The Cl interstitial (Cl_i) in cubic Mo3Al (No. 223) (energetically preferred site, Cl with 3 Mo and 2 Al neighbors, referenced to Cl2 gas) was studied in RPBE on rescaled r2SCAN geometries (remark: not checked against measurements), where its E_sol (no ZPE) equals 6.43 eV and its energy of solution corrected for zero-point vibrations using r2SCAN frequencies equals 6.48 eV.
interstitial Cu in a-SiOₓ with stoichiometry parameter x = 1.5 (charge q = -1, EF − E_VBM = Eg/2, mean of the per-cell minimum-energy sites) was studied in r2SCAN+rVV10 on r2SCAN geometries (remark: not checked against measurements; the glass is a bond-switching model; the glass settled further in some cells), where its E_sol (ref. bulk Cu) equals 2.81 eV and its insertion energy relative to an isolated Cu atom equals -1.32 eV.
an Sn atom dissolved interstitially in amorphous Si3N4 (charge q = +2, EF − E_VBM = Eg/2, mean of the per-cell minimum-energy sites) was studied in r2SCAN meta-GGA (remark: not checked against measurements; a learned potential made the glass; the guest binds to a flaw of the glass in some cells), where its E_sol (ref. bulk Sn) equals 2.57 eV and its insertion energy relative to an isolated Sn atom equals -0.56 eV.
C bound to the Ti vacancy in orthorhombic titanium disilicide (No. 70) (C neighboring 4 Si, incl. Ti vacancy formation, μ_C from CH4 with H2 as product, μ_Ti from pure Ti) was studied in r2SCAN+rVV10 on rescaled r2SCAN geometries (remark: not checked against measurements), where its E_sol (no ZPE) equals 6.85 eV and its energy of solution corrected for zero-point vibrations using r2SCAN frequencies equals 6.28 eV.
Within rev-vdW-DF2 on r2SCAN+rVV10 geometries, one NH3 molecule in a-SiOCN (11 at.% H, Si40O40N18C10H14 supercell) (deepest energy well in a single cell, centered 1.99 Å from the closest atom of the undisturbed matrix, with a closest contact of 1.87 Å between N and H) (remark: not checked against measurements; the glass is a bond-switching model) is found to have a binding energy of the dissolved species in the host (free gas as zero, negative if bound) of -0.70 eV.
an extra Ru atom in organosilicate glass (SiCOH) with one methyl group to three Si (charge 0, mean over cells' lowest sites) was studied in r2SCAN meta-GGA (remark: not checked against measurements; the glass is a bond-switching model), where its E_sol (ref. bulk Ru) equals 4.21 eV and its insertion energy relative to an isolated Ru atom equals -2.06 eV.
Interstitial N in Pd (Fm-3m) (most stable site without zero-point energy, N next to 4 Pd, N taken from N2 gas) was studied in r2SCAN meta-GGA (remark: this method missed its lab check on heats of solution; run without spin, though r2SCAN would give the crystal moments), where its E_sol (no ZPE) equals 1.28 eV.
an extra Ga atom in amorphous silicon oxycarbide with 9% C and no H (charge +2, Fermi level at mid-gap, mean over cells' lowest sites) was studied in r2SCAN meta-GGA (remark: not checked against measurements; the glass is a bond-switching model; charge or spin leaves the guest in some cells), where its E_sol (ref. bulk Ga) equals 3.30 eV and its insertion energy relative to an isolated Ga atom equals 0.46 eV.
Ru on Mo's site in MoP (P-6m2) was studied in optB86b-vdW on r2SCAN geometries (remark: not checked against measurements), where its Ru impurity formation energy, referenced to bulk Ru and bulk Mo equals 0.92 eV.
Within RPBE on r2SCAN geometries, the Mo interstitial (Mo_i) in cubic zirconium(III) nitride (No. 225) (remark: not checked against measurements) is found to have a dissolution energy of Mo, referenced to bulk Mo of 9.29 eV.
One triplet O2 molecule in amorphous-phase SiO2 (lowest-energy interstitial site of one cell, centre 3.03 Å from the nearest pristine host atom, shortest nonbonded contact O···O 3.00 Å) was studied in rev-vdW-DF2 on r2SCAN+rVV10 geometries (remark: not checked against measurements; a learned potential made the glass; the search can miss sites where the gas takes an electron or reacts), where its binding energy of the dissolved species in the host (free gas as zero, negative if bound) equals -0.22 eV.
Within RPBE on r2SCAN geometries, a Fe dopant on a Si site (Fe_Si) in orthorhombic nickel monosilicide (No. 62) (remark: not checked against measurements) is found to have a Fe impurity formation energy, referenced to bulk Fe and bulk Si of 1.55 eV.